Si(001)-(2×1) with no spectator adsorbates around the reaction site, reaction PH* → P* + H* (decomposition of an adsorbed fragment; the group's H moves to a surface Si atom that is bonded to its site) bridging neighbouring atoms of two dimers in one row (Si and Si), in-plane supercell area 2.36 nm² by rev-vdW-DF2//r2SCAN+rVV10 (remark: r2SCAN+rVV10 missed its lab check on barriers; a state with two lone dangling bonds may have a lower, spin-polarized form; other bonds change too; the path was followed in a higher electronic state; the surface rearranged as it relaxed) → activation barrier (from the start of the path) 0.88 eV, reverse barrier 0.86 eV